DFT results

## wurtzite AlN [P63mc], Si on Al's site next to Ti on Al's site, charge 0, spin 1, about C1 symmetry, nucleus: Al with 4 N at 1.83 to 1.97 Å, 3.14 Å from the atom with the most spin
HSE06 results
quadrupole coupling eQVzz/h of ²⁷Al: 6.29 MHz
field-gradient asymmetry η: 0.77
net spin on the atom (in its Voronoi cell): 0.006 electrons
net s spin on the atom (in its PAW sphere): 0.002 electrons
net p spin on the atom (in its PAW sphere): 0.002 electrons